Compound  Symmetry  Theory  Result
ordered Mg0.25Zn0.75S  P-43m  DFT (r2SCAN)  Zn 3d orbital occupancy per atom 10; barycentre of the filled part of the Zn 3d band referenced to the valence band edge Ev -5.88 eV; S 3p orbital occupancy per atom 5.3; barycentre of the filled part of the S 3p band referenced to the valence band edge Ev -2.21 eV
RuTa3B7  Cmcm  DFT (r2SCAN)  Ta 5d orbital occupancy per atom 3.9; barycentre of the filled part of the Ta 5d band referenced to the Fermi energy -4.53 eV; Ru 4d orbital occupancy per atom 7.0; barycentre of the filled part of the Ru 4d band referenced to the Fermi energy -4.39 eV; B 2p orbital occupancy per atom 2.5; barycentre of the filled part of the B 2p band referenced to the Fermi energy -6.47 eV
MgTlCsBr6  P312  r2SCAN+rVV10  Cs 5p orbital occupancy per atom 6.0; barycentre of the filled part of the Cs 5p band referenced to the valence band edge Ev -6.47 eV; Tl 6s orbital occupancy per atom 1.1; barycentre of the filled part of the Tl 6s band referenced to the valence band edge Ev -5.35 eV; Tl 6p orbital occupancy per atom 1.4; Br 4p orbital occupancy per atom 5.5
Ba3RuO6  C2/m  DFT (r2SCAN)  Ba 5p orbital occupancy per atom 5.8; barycentre of the filled part of the Ba 5p band referenced to the Fermi energy -11.45 eV; Ru 4d orbital occupancy per atom 5.4; barycentre of the filled part of the Ru 4d band referenced to the Fermi energy -4.72 eV; O 2p orbital occupancy per atom 5.1; barycentre of the filled part of the O 2p band referenced to the Fermi energy -2.39 eV
Zr2UCa3N6  C2/m  DFT (r2SCAN)  N 2p orbital occupancy per atom 4.3; barycentre of the filled part of the N 2p band referenced to the Fermi energy -3.86 eV
Zr3SiC2  P63/mmc  DFT (r2SCAN)  Zr 4d orbital occupancy per atom 2.9; Si 3p orbital occupancy per atom 2.8; barycentre of the filled part of the Si 3p band referenced to the Fermi energy -2.66 eV; C 2p orbital occupancy per atom 3.3; barycentre of the filled part of the C 2p band referenced to the Fermi energy -3.13 eV
Fe2Ge3  R-3c  DFT (r2SCAN)  Fe 3d orbital occupancy per atom 6.9; barycentre of the filled part of the Fe 3d band referenced to the Fermi energy -2.10 eV; Ge 4s orbital occupancy per atom 1.5; barycentre of the filled part of the Ge 4s band referenced to the Fermi energy -8.35 eV; Ge 4p orbital occupancy per atom 2.7; barycentre of the filled part of the Ge 4p band referenced to the Fermi energy -3.19 eV
BaZrBi2  R-3m  r2SCAN+rVV10  Ba 5p orbital occupancy per atom 6.0; barycentre of the filled part of the Ba 5p band referenced to the Fermi energy -13.91 eV; Zr 4d orbital occupancy per atom 2.8; barycentre of the filled part of the Zr 4d band referenced to the Fermi energy -2.14 eV; Bi 6s orbital occupancy per atom 1.7; barycentre of the filled part of the Bi 6s band referenced to the Fermi energy -10.62 eV